Simulation summary

r2SCAN+rVV10 predicts that the reaction W-O + HBr → W-Br + H-O of one molecule with one W-O bond in WO3 in non-crystalline form (at one 1.69 Å bond picked as typical, with the attacked W bonded to 5 O, and the leaving O to 1 W, in the product) (remark: a learned potential made the glass; its cells are open ones, with large voids; the attacked bond doesn't fully break) has a distance from the attacked W to the leaving O of 1.86 Å, a distance from the attacked W to the molecule's Br of 2.48 Å, a distance from the molecule's Br to the transferred H of 3.33 Å and a distance from the leaving O to the transferred H of 0.98 Å.